First-principles data

* NiSb/H-terminated diamond(111) interface: r²SCAN with HSE06 band edges (remark: this method failed its lab check) Φ_Bn 4.78 eV, Φ_Bp 0.52 eV
* MoSi3 on amorphous Al2O3: r²SCAN (remark: a learned potential made the glass; this method failed a lab check: effective work function on HfO₂) effective gate work function φ_m,eff 4.142 eV
* Se in place of Ge or Si at the interface of Ge on Si(111), 1.95×10¹⁴ per cm²: r²SCAN energy of segregation from the silicon interior to the interface 0.02 eV, energy of segregation from the germanium interior to the interface -0.18 eV, solute energy difference (germanium interior minus silicon interior) 0.20 eV
* crystalline VZrN₂ on top of a-HfO₂: r²SCAN (remark: a learned potential made the glass; this method failed its lab check) effective gate work function φ_m,eff 3.613 eV
* Er₃Si₅/Si(111) interface, with Au segregated at the interface: r²SCAN specific interface energy γ_i 0.27 J/m2
* In₂Si₂O₇(010) covered by Cu₂GeTe₃(101): r²SCAN+rVV10 (remark: this method failed a lab check: work of separation) W_sep 1.12 J/m2
* Ti₃Au on top of a-HfSiO₄: r²SCAN (remark: a learned potential made the glass) Φ_m,vac (separated metal slab) 3.610 eV, rigid work of separation 2.332 J/m2
* Hf(0001) in contact with β-gallia-structured Al₂O₃(100): r²SCAN+rVV10 with HSE06 band edges Φ_Bn 1.67 eV
* ReSi/Si(100) interface, with Au segregated at the interface: r²SCAN specific interface energy γ_i 1.46 J/m2
* ScCu₂Ga/α-Ga₂O₃(0001) interface: r²SCAN with HSE06 band edges (remark: this method failed its lab check) Φ_Bn 0.02 eV, Φ_Bp 4.60 eV
* Y2C on 4H-SiC(0001): r²SCAN specific interface energy γ_i 0.84 J/m2
* CoSi₂/AlAs(001) interface: r²SCAN specific interface energy γ_i 1.64 J/m2
* TiOs/diamond(100) interface: r²SCAN specific interface energy γ_i 3.93 J/m2
* Al(111) in contact with BaF₂(110): r²SCAN+rVV10 (remark: this method failed a lab check: a work of adhesion's change between two substrates) W_sep 0.45 J/m2, W_ad (capped at 2γ_metal) 0.45 J/m2, Young–Dupré contact angle 124 deg
* V₃Ge/BP(110) interface: r²SCAN with HSE06 band edges (remark: this method failed its lab check) Φ_Bn 1.29 eV, Φ_Bp 0.66 eV
* RuAl(110) in contact with N-ended tungsten carbide-structured TaN(0001): r²SCAN+rVV10 (remark: this method failed its lab check) W_sep 3.93 J/m2, W_ad (capped at 2γ_metal) 3.93 J/m2, Young–Dupré contact angle 63 deg
* SiC₂N₄(100) covered by monoclinic ZrO₂(111̄): r²SCAN+rVV10 minimum distance across the interface d_min 1.62 Å
* Re(0001) in contact with β-gallia-structured Ga₂O₃(010): r²SCAN+rVV10 with HSE06 band edges Φ_Bn 1.12 eV
* InSb(110)/HgCdTe₂(112) [zincblende (110)] heterointerface, lattice match 3: r²SCAN+rVV10 with dielectric-dependent hybrid r²SCAN band edges (remark: not checked against measurements) hole barrier from InSb into HgCdTe₂ 0.43 eV, electron barrier from HgCdTe₂ into InSb 0.00 eV
* HfN/β-Ga₂O₃(001) interface: r²SCAN specific interface energy γ_i -1.59 J/m2
* LaZn5 on ZnO(10-10): r²SCAN specific interface energy γ_i -0.43 J/m2
* ScGa/GaN(0001̄) interface: r²SCAN with HSE06 band edges (remark: this method failed its lab check) Φ_Bn 0.91 eV, Φ_Bp 2.25 eV
* R3m InSe(0001) on P63/mmc BN(0001): r²SCAN+rVV10 with HSE06 band edges hole barrier from InSe into BN 1.23 eV, electron barrier from BN into InSe -3.17 eV
* V(110) on Li-ended LiAlO2(101) (γ-LiAlO2 structure): r²SCAN+rVV10 with HSE06 band edges Φ_Bn 1.56 eV